With GGA-PBEsol, we obtain for a manganese-for-palladium substitution in PtPdCu6 in P4/mmm (on 1 of 4 sublattice sites) a substitution energy of 0.8 eV.
With optB88-vdW, we obtain for Hf substituting for Sn in TiSnSe4 in P-1 (1 in 4) (remark: doubtful: it includes the strain energy of another functional's geometry) a substitution energy of -3.6 eV.
With r2SCAN meta-GGA, we obtain for Ni substituting for Ru in TaRuPd2 in P4/mmm (1 in 8) a substitution energy of -0.3 eV.
With GGA-PBEsol, we obtain for an indium-for-vanadium substitution in L12 VPd3 (on 1 of 8 sublattice sites) (remark: doubtful) a substitution energy of -1.1 eV.